Calculated properties

formula & system & method & remark & result \\
\hline
supported Mo6 cluster on CH$_{3}$-modified SiO$_{2}$(101) (α-cristobalite phase, Si-CH$_{3}$ density 4.9 nm⁻²) & - & r²SCAN+rVV10 & this method missed its lab check; reactions weren't searched for, so a lower one may exist & ΔE (surface-bond-breaking vs lowest-energy intact configuration) -0.85 eV \\
Be-doped InAs (F-43m, 6.25% of In sites substituted, 1.1×10²¹ cm⁻³) & periodic array of neutral dopants, at the undoped r2SCAN+rVV10 lattice, no spin-orbit coupling & TASK on r²SCAN geometries & not checked against measurements & E$_{V}$ − E$_{F}$ (undoped host with the same number of holes in jellium) 0.290 eV \\
adlayer of iPr-dad on Si-terminated NiSi2(111) & 1.54 nm² cell, iPr-dad: 1,4-diisopropyl-1,4-diazabutadiene & optB88-vdW//rev-vdW-DF2 & not checked against measurements; the surface itself rearranges; a forced packing, past saturation & mean adsorption energy (per adsorbate, negative for favorable adsorption) at a surface density of 2.6 nm⁻² -1.27 eV; mean adsorption energy (per adsorbate, negative for favorable adsorption) at a surface density of 3.3 nm⁻² 0.23 eV \\
gaseous TaFCl4 & name: tetrachlorofluorotantalum & binary-encounter-Bethe (BEB) theory on Hartree-Fock orbitals with an ωB97M-V threshold & not checked against measurements; Hartree-Fock's electronic state may differ from DFT's & total electron-impact ionization cross section at the peak 15.8 Å²; electron energy at the ionization cross section maximum 78 eV \\